Computed values

LuRh2B2 in I4/mmm by r²SCAN -> density 10.59 g/cc, decomposition energy ΔE<sub>d</sub> (compound minus competing phases) 55 meV/atom, E<sub>coh</sub> 6.26 eV per atom, total DOS at the Fermi energy 0.31 per eV per atom